First-principles data

Within DFT-r2SCAN, neutral copper on the molybdenum site (Cu_Mo) in MoCu2Al6 (space group P-3m1) (36-atom cell, μi = μi(pure element)) is found to have a defect formation enthalpy ΔHf of -0.64 eV.

Within r²SCAN+SOC, neutral selenium on the iodine site (Se_I) (site 1 of 2) in Ba4PdSeI2 (space group P2/m) (32-atom cell, μi = μi(pure element)) (remark: doubtful: it includes the strain energy of another functional's geometry) is found to have a defect formation enthalpy ΔHf of -1.03 eV.

Neutral interstitial tin (Sn_i) in PbCdSn2Se4 (space group Pm) (32-atom cell, μi = μi(pure element)) was studied in MACE-MPA-0 (machine-learned potential) (remark: doubtful: it includes the strain energy of another functional's geometry), where its defect formation enthalpy ΔHf equals 2.02 eV.

Within MACE-MPA-0 (machine-learned potential), a neutral lead vacancy (V_Pb) (site 1 of 2) in Pb6Se5Te (space group C2/m) (36-atom cell, μi = μi(pure element)) is found to have a defect formation enthalpy ΔHf of 1.61 eV.

Within DFT-HSE06, neutral phosphorus on the arsenic site (P_As) in Rb2AsP2 (space group Fmmm) (50-atom cell, μi = μi(pure element)) (remark: doubtful: it includes the strain energy of another functional's geometry) is found to have a defect formation enthalpy ΔHf of -0.10 eV.

A neutral copper vacancy (V_Cu) (next to 2 Cu and 10 Pd) in Pd7Cu3 (space group C2/m) (Pd-rich limit, 30-atom supercell) was studied in DFT-r2SCAN, where its defect formation enthalpy ΔHf equals 1.18 eV.

Within DFT-r2SCAN, a neutral cobalt vacancy (V_Co) in LaIrCoSi2 (space group I-4m2) (25-atom cell, μi = μi(pure element)) is found to have a defect formation enthalpy ΔHf of 1.47 eV.

A neutral W vacancy in a sheet of TaWS3Se (36-atom cell, from the pure elements) was studied in DFT-r2SCAN, where its defect formation enthalpy ΔHf equals 5.27 eV.

Neutral niobium on the zirconium site (Nb_Zr) (4-fold site) in LaZr2NbO8 (space group I-4) (24-atom cell, μi = μi(pure element)) was studied in DFT-HSE06 (remark: doubtful: it includes the strain energy of another functional's geometry), where its defect formation enthalpy ΔHf equals 3.37 eV.

A neutral molybdenum vacancy (V_Mo) (site 1 of 2) in Mo2Ru3Co3 (space group P-6m2) (24-atom cell, μi = μi(pure element)) was studied in DFT (LDA) (remark: doubtful: it includes the strain energy of another functional's geometry), where its defect formation enthalpy ΔHf equals 4.45 eV.

Neutral rhodium on the gallium site (Rh_Ga) (5-fold site) in Ca2Rh4InGa3 (space group P-4m2) (30-atom cell, μi = μi(pure element)) was studied in N12 (remark: doubtful: it includes the strain energy of another functional's geometry), where its defect formation enthalpy ΔHf equals 2.57 eV.

Within r²SCAN+D3(BJ), a neutral sulfur vacancy (Vac_S) (site 3 of 7) in W3VS7Se (space group Pm) (24-atom cell, μi = μi(pure element)) is found to have a defect formation enthalpy ΔHf of 3.35 eV.

A neutral scandium vacancy (V_Sc) in ScAgSe2 (space group P-421m) (32-atom cell, μi = μi(pure element)) was studied in DFT-r2SCAN, where its defect formation enthalpy ΔHf equals 6.24 eV.

Within WC, a neutral sulfur vacancy (V_S) (site 1 of 5) in MgHg2Zn2S5 (space group R3m) (30-atom cell, μi = μi(pure element)) (remark: doubtful: it includes the strain energy of another functional's geometry) is found to have a defect formation enthalpy ΔHf of 2.85 eV.

A neutral scandium vacancy (V_Sc) in Sc2AsTe (space group P63/mmc) (32-atom cell, μi = μi(pure element)) was studied in BEEF-vdW (remark: doubtful: it includes the strain energy of another functional's geometry), where its defect formation enthalpy ΔHf equals 2.21 eV.

A neutral gallium vacancy (V_Ga) in Ti2Pd2InGa (space group P-6m2) (36-atom cell, μi = μi(pure element)) was studied in r²SCAN+SOC, where its defect formation enthalpy ΔHf equals 1.26 eV.

A neutral chlorine vacancy (V_Cl) (site 2 of 2) in AgCuTl2Cl6 (space group I4/mmm) (30-atom cell, μi = μi(pure element)) was studied in PET-MAD-S 1.6 (machine-learned potential) (remark: doubtful: the cell's symmetry or starting geometry may have kept it from a lower structure), where its defect formation enthalpy ΔHf equals 0.97 eV.

Within DFT-HSE06, the neutral hydrogen interstitial (H_i) in ScZr4 (space group C2/m) (Sc-rich limit, 30-atom supercell) (remark: doubtful: it includes the strain energy of another functional's geometry) is found to have a defect formation enthalpy ΔHf of -0.86 eV.

Within DFT-r2SCAN, a neutral Se vacancy (site 6 of 6) in a sheet of Pt2SSe3 (36-atom cell, from the pure elements) is found to have a defect formation enthalpy ΔHf of 2.14 eV.

Within rVV10, a neutral S-on-Mn antisite in Mn2SCl2 (space group C2/m) (30-atom cell, from the pure elements) is found to have a defect formation enthalpy ΔHf of 2.01 eV.

Within DFT-HSE06, a neutral silicon vacancy (V_Si) (next to 4 Ge) in Si4CGe3 (space group Pmm2) (32-atom cell, μi = μi(pure element)) (remark: doubtful: it includes the strain energy of another functional's geometry) is found to have a defect formation enthalpy ΔHf of 2.33 eV.

Within DFT (LDA), a neutral Sc vacancy (next to 1 Sb and 5 Te) in Sc4SbTe3 (space group Cmmm) (32-atom cell, from the pure elements) (remark: doubtful: it includes the strain energy of another functional's geometry) is found to have a defect formation enthalpy ΔHf of 0.79 eV.

A neutral zirconium vacancy (V_Zr) (site 1 of 2) in Hf2Zr2NbS10 (space group P3m1) (45-atom cell, μi = μi(pure element)) was studied in MACE-MPA-0 (machine-learned potential) (remark: doubtful: it includes the strain energy of another functional's geometry), where its defect formation enthalpy ΔHf equals 7.22 eV.

A neutral Tl vacancy (next to 5 K, 1 Na and 6 Tl) in K8Na3Tl13 (space group R-3m) (24-atom cell, from the pure elements) was studied in DFT (LDA) (remark: doubtful: it includes the strain energy of another functional's geometry), where its defect formation enthalpy ΔHf equals 1.02 eV.

A neutral Cu interstitial in CsAgCl2 (space group P4/nmm) (32-atom cell, from the pure elements) was studied in WC, where its defect formation enthalpy ΔHf equals 3.06 eV.

A neutral silver vacancy (V_Ag) in Ba4PtAg2 (space group P-1) (35-atom cell, μi = μi(pure element)) was studied in MACE-MPA-0 (machine-learned potential), where its defect formation enthalpy ΔHf equals 0.58 eV.

Within SCAN+rVV10, a neutral Pb vacancy (next to 6 Se) in Pb4SSe2Te (space group R3m) (32-atom cell, from the pure elements) (remark: doubtful: it includes the strain energy of another functional's geometry) is found to have a defect formation enthalpy ΔHf of 2.44 eV.

Neutral sulfur on the tellurium site (S_Te) (site 2 of 3) in Ga8Te3Se4S (space group Pm) (32-atom cell, μi = μi(pure element)) was studied in DFT (LDA) (remark: doubtful: it includes the strain energy of another functional's geometry), where its defect formation enthalpy ΔHf equals -0.72 eV.

A neutral indium vacancy (V_In) (site 2 of 2) in Ag15In4Sb (space group P4/mmm) (40-atom cell, μi = μi(pure element)) was studied in MS-B86bl (remark: doubtful: it includes the strain energy of another functional's geometry), where its defect formation enthalpy ΔHf equals 1.04 eV.

Within DFT-PBEsol, neutral tellurium on the palladium site (Te_Pd) (site 3 of 5) in CrPd14Te (space group P4/mmm) (32-atom cell, μi = μi(pure element)) is found to have a defect formation enthalpy ΔHf of -1.17 eV.

Within PET-OMAD-S (machine-learned potential), a neutral O vacancy (site 2 of 2) in Zr2O (space group P-31m) (27-atom cell, Zr-rich) is found to have a defect formation enthalpy ΔHf of -0.24 eV.

A neutral indium vacancy (V_In) (site 2 of 2) in Ag15In4Sn (space group P4/mmm) (40-atom cell, μi = μi(pure element)) was studied in PET-OMat-S (machine-learned potential), where its defect formation enthalpy ΔHf equals 0.73 eV.